DFT results

chlorine at the Σ5 (210)[001] symmetric tilt grain boundary in fcc gold, one solute atom per 0.76 nm² by RPBE (remark: the same calculation in r2SCAN missed its lab check) → E_seg,min (from a bulk Au substitutional site, negative if bound) -0.76 eV